First-principles data

r2SCAN + SOC run on cubic PdP3 in Im-3, r2SCAN lattice parameters and atomic positions finished: specific Sharvin conductance, (001) plane = 0.297 ×10¹⁵ S/m², specific Sharvin conductance, (110) plane = 0.297 ×10¹⁵ S/m², specific Sharvin conductance, (111) plane = 0.299 ×10¹⁵ S/m²
DFT (PBEsol) run on CaPdSn2 in Cmcm, r2SCAN structure, axes a < c < b finished: specific Sharvin conductance, (001) plane = 0.457 ×10¹⁵ S/m², specific Sharvin conductance, (100) plane = 0.377 ×10¹⁵ S/m², specific Sharvin conductance, (010) plane = 0.397 ×10¹⁵ S/m², specific Sharvin conductance, (110) plane = 0.397 ×10¹⁵ S/m², specific Sharvin conductance, (101) plane = 0.432 ×10¹⁵ S/m², specific Sharvin conductance, (011) plane = 0.480 ×10¹⁵ S/m²
r2SCAN + SOC run on L12 Mg3In in Pm-3m, r2SCAN structure finished: specific Sharvin conductance, (001) plane = 0.751 ×10¹⁵ S/m², specific Sharvin conductance, (110) plane = 0.769 ×10¹⁵ S/m², specific Sharvin conductance, (111) plane = 0.763 ×10¹⁵ S/m²
LAK run on orthorhombic NiNbP2 in Pnma, crystal structure from r2SCAN, cell edges b, a, c in order of increasing length finished: specific Sharvin conductance, (001) plane = 0.251 ×10¹⁵ S/m², specific Sharvin conductance, (100) plane = 0.304 ×10¹⁵ S/m², specific Sharvin conductance, (010) plane = 0.278 ×10¹⁵ S/m², specific Sharvin conductance, (110) plane = 0.296 ×10¹⁵ S/m², specific Sharvin conductance, (101) plane = 0.305 ×10¹⁵ S/m², specific Sharvin conductance, (011) plane = 0.276 ×10¹⁵ S/m²